Simulation summary

crystal	symmetry	case	theory	remark	substitution energy [eV]
Zr2V3Cr	R-3m	Hf substituting for Zr, 1 in 8	PET-MAD-S 1.6 (machine-learned potential)	-	-0.06
rock-salt gallium monotelluride	-	Sb substituting for Ga (Sb_Ga), 1 in every 16 substituted	hybrid DFT (HSE06)	doubtful	0.60
Ir3 Pt1 Si4 Y2	C222, no. 21	Sn substituting for Si (Sn_Si) (site 3 of 3), 1 in every 12 substituted	r2SCAN+SOC	doubtful: it includes the strain energy of another functional's geometry	1.56
Mo2GaC MAX phase	-	Se substituting for C (Se_C), 1 in every 8 substituted	r2SCAN+D3(BJ)-ATM	-	2.55
Ga5 Mg2	I4/mmm, no. 139	In substituting for Mg (In_Mg), 1 in every 12 substituted	r2SCAN+SOC	doubtful: it includes the strain energy of another functional's geometry	1.01
L10 VIr	-	Al substituting for Ir (Al_Ir), 1 in every 16 substituted	r2SCAN+rVV10	-	-0.05
Ge1 O6 Sn1 Zn2	R3, no. 146	Al substituting for Zn (Al_Zn) (site 2 of 2), 1 in every 8 substituted	DFT (PBEsol)	-	-2.90
C1 Fe1 La1 N1	P4/nmm, no. 129	Co substituting for Fe (Co_Fe), 1 in every 8 substituted	DFT (PBEsol)	doubtful: the cells may be in different spin or electronic states, so their differences needn't come from the stated change	-0.22
As1 Cd2 Sb3 Sn2	C2, no. 5	Bi substituting for Cd (Bi_Cd), 1 in every 8 substituted	hybrid DFT (HSE06)	doubtful	1.68
In3 La5 O1	Fmmm, no. 69	Ge substituting for In (Ge_In) (9-fold site), 1 in every 12 substituted	DFT (r2SCAN)	-	-0.59
ordered InTe0.5Se0.5	P-6m2, no. 187	Ga substituting for In (Ga_In) (next to 1 In and 3 Te), 1 in every 16 substituted	r2SCAN+D3(BJ)	-	0.06
Ir1 Si3 Y1	I4mm, no. 107	Ga substituting for Si (Ga_Si) (5-fold site), 1 in every 15 substituted	hybrid DFT (HSE06)	-	0.27
post-perovskite magnesium metagermanate	Cmcm, no. 63	Ag substituting for Mg (Ag_Mg), 1 in every 6 substituted	hybrid DFT (HSE06)	doubtful: it includes the strain energy of another functional's geometry	6.98
AgAlO2	Pna21	Cd substituting for Ag, 1 in 8	DFT-LDA	doubtful: it includes the strain energy of another functional's geometry	-0.90
Ge1 Pt2	I4/mmm, no. 139	Bi substituting for Ge (Bi_Ge), 1 in every 8 substituted	MACE-MPA-0 (machine-learned potential)	-	1.61
Ni1 Si1 Zr1	P4/nmm, no. 129	Pt substituting for Ni (Pt_Ni), 1 in every 8 substituted	r2SCAN+rVV10	-	-0.42
Ti6Al2O	Fm-3m	Pb substituting for Ti, 1 in 24	r2SCAN+SOC	doubtful: it includes the strain energy of another functional's geometry	2.82
Al1 Ge4 Hf2	P-4m2, no. 115	Mo substituting for Hf (Mo_Hf), 1 in every 8 substituted	DFT (PBEsol)	-	1.46
Br4 I2 Pd1 Rb2	I4/mmm, no. 139	Cl substituting for Br (Cl_Br), 1 in every 16 substituted	hybrid DFT (HSE06)	doubtful: it includes the strain energy of another functional's geometry	-0.22
cooperite (platinous sulfide)	-	Sc substituting for Pt (Sc_Pt), 1 in every 16 substituted	DFT (r2SCAN)	-	-2.39
Sc3Fe8Ga	Cm	Os substituting for Fe (site 1 of 4), 1 in 24	DFT (r2SCAN)	-	-0.28
Ba3 Ni1 O5	I4/mcm, no. 140	S substituting for O (S_O) (next to 6 Ba), 1 in every 20 substituted	r2SCAN+rVV10	doubtful: it includes the strain energy of another functional's geometry	2.11
Cu2 Mg2 Sn2 Sr1	R-3m, no. 166	Ag substituting for Mg (Ag_Mg), 1 in every 8 substituted	SG4	doubtful: it includes the strain energy of another functional's geometry	0.18
Co3 La2 Ru1	P63/mmc, no. 194	Ir substituting for Ru (Ir_Ru), 1 in every 6 substituted	vdW-DF2	-	-0.92